At the PBEsol+SOC level, Pd6 Sb1 Sc1 in P4/mmm, tetragonal shows an energy below which phonons contribute half of the electrical resistivity at 77 K of 11 meV.
At the r2SCAN level, Ga4 Sr1 in I4/mmm, tetragonal shows an energy below which phonons contribute half of the electrical resistivity at 77 K of 8.8 meV.
At the r2SCAN level, Ga1 Mg2 in P-62c, hexagonal shows an energy below which phonons contribute half of the electrical resistivity at 77 K of 7.9 meV.
At the r2SCAN level, TiNbC2 in P4/mmm shows an energy below which phonons contribute half of the electrical resistivity at 77 K of 22 meV.
At the PBEsol level, Rh3 Si4 in Pnma, orthorhombic shows an energy below which phonons contribute half of the electrical resistivity at 77 K of 14 meV.
According to PBEsol+SOC, P3 Sn1 in R-3m, rhombohedral has an energy below which phonons contribute half of the electrical resistivity at 77 K of 13 meV.
At the PBEsol+SOC level, Ir8 Ni1 in I4/mmm, tetragonal shows an energy below which phonons contribute half of the electrical resistivity at 77 K of 17 meV.
At the r2SCAN level, C5 Ti8 in R-3m, rhombohedral shows an energy below which phonons contribute half of the electrical resistivity at 77 K of 28 meV.
At the r2SCAN level, TiNiSi-type YPdAl shows an energy below which phonons contribute half of the electrical resistivity at 77 K of 12 meV.
At the PBEsol+SOC level, AuCu3-type YPt3 shows an energy below which phonons contribute half of the electrical resistivity at 77 K of 12 meV.
At the PBEsol+SOC level, Ba1 Pd1 Rh1 Sn2 in P4/nmm, tetragonal shows an energy below which phonons contribute half of the electrical resistivity at 77 K of 8.6 meV.
According to r2SCAN, In3 Pd2 in P-3m1, trigonal has an energy below which phonons contribute half of the electrical resistivity at 77 K of 11 meV.